First-principles data

Q: What does r2SCAN give for a neutral Te vacancy defect (site 4 of 4) in ordered Hg$_{0.6}$Zn$_{0.4}$Se$_{0.2}$Te$_{0.8}$ [Cm, #8] (30-atom simulation cell, with respect to the elemental phases)?
A: The ΔE$_{f}$ is 1.6 eV.

Task: estimate the r2SCAN result for a neutral Si vacancy (site 1 of 2) in YSi2TaO8 [I-4m2] (36-atom cell, from the pure elements).
Answer: ΔE$_{f}$ 14.2 eV

Task: estimate the r2SCAN result for a neutral Sr vacancy defect in BaSrZrGeO$_{6}$ [F$\bar{4}$3m, #216] (40-atom simulation cell, with respect to the elemental phases).
Answer: ΔE$_{f}$ 9.4 eV

Task: estimate the PET-OMat-S+D3(BJ) (machine-learned potential) result for a neutral Ru vacancy defect in RuGe [Pm$\bar{3}$m, #221] (Ru-rich case, periodic cell with 32 atoms).
Answer: ΔE$_{f}$ 1.7 eV

Task: estimate the PBEsol result for a neutral Si vacancy (site 4 of 5) in SiGe [P1] (30-atom cell, Ge-rich) (remark: doubtful).
Answer: ΔE$_{f}$ 2.5 eV

Q: What does SevenNet-l3i5+D3(BJ) (machine-learned potential) give for a neutral F interstitial defect in TiSi$_{2}$O$_{6}$ [C222, #21] (36-atom simulation cell, with respect to the elemental phases)?
A: The ΔE$_{f}$ is -0.7 eV.

Q: What does LDA give for a neutral O vacancy defect (site 1 of 6) in ordered Hf$_{0.25}$Zr$_{0.75}$O$_{2}$ [Pmm2, #25] (24-atom simulation cell, with respect to the elemental phases)?
A: The ΔE$_{f}$ is 6.4 eV.

Task: estimate the PBE+D3(BJ) result for a neutral Pb vacancy defect in β-LiPb (Pb-rich case, periodic cell with 32 atoms) (remark: doubtful: it includes the strain energy of another functional's geometry).
Answer: ΔE$_{f}$ 1.1 eV

Q: What does PBE+D3(BJ) give for a neutral S vacancy in HgZnSSe [R3m] (28-atom cell, from the pure elements) (remark: doubtful: it includes the strain energy of another functional's geometry)?
A: The ΔE$_{f}$ is 2.2 eV.

Q: What does PBEsol give for a neutral vanadium vacancy defect in HfVN$_{2}$ [P$\bar{6}$m2, #187] (32-atom simulation cell, with respect to the elemental phases) (remark: doubtful)?
A: The ΔE$_{f}$ is 1.0 eV.

Task: estimate the PBE+D3 result for a neutral Al vacancy defect (site 3 of 4) in ordered In$_{0.5}$Al$_{0.5}$P [R3m, #160] (48-atom simulation cell, with respect to the elemental phases) (remark: doubtful: it includes the strain energy of another functional's geometry).
Answer: ΔE$_{f}$ 5.0 eV

Q: What does PBE give for a neutral Cl-on-Br antisite in Na2ClBr [R-3m] (28-atom cell, from the pure elements) (remark: doubtful: it includes the strain energy of another functional's geometry)?
A: The ΔE$_{f}$ is -0.5 eV.

Q: What does PET-OMAD-S (machine-learned potential) give for a neutral Mo vacancy defect in A15 trimolybdenum silicide [Pm$\bar{3}$n, #223] (Si-rich case, periodic cell with 32 atoms)?
A: The ΔE$_{f}$ is 2.1 eV.

Q: What does PBE give for a neutral S vacancy defect (next to 3 Cr and 1 Cu) in CuAlCr$_{4}$S$_{8}$ [F$\bar{4}$3m, #216] (28-atom simulation cell, with respect to the elemental phases)?
A: The ΔE$_{f}$ is 3.0 eV.

Q: What does vdW-DF-cx give for a neutral Si-on-Ge antisite in SnGeSi4 [P-1] (36-atom cell, from the pure elements) (remark: doubtful: it includes the strain energy of another functional's geometry)?
A: The ΔE$_{f}$ is 0.0 eV.

Task: estimate the PBE+D3(BJ) result for a neutral Ga-on-Sb antisite (site 4 of 5) in In3GaAlSb5 [R3m] (40-atom cell, from the pure elements) (remark: doubtful: it includes the strain energy of another functional's geometry).
Answer: ΔE$_{f}$ 1.3 eV